Formula	Space group	Case	Method	Result
CdAl<sub>4</sub>As<sub>4</sub>Te	R3m, No. 160	cell parameters taken from CdAl<sub>4</sub>P<sub>4</sub>Te	PBEsol	calculated smallest direct gap 1.119 eV
HfZrZnN	C2/m, No. 12	-	r2SCAN	energy of formation -1.08 eV/atom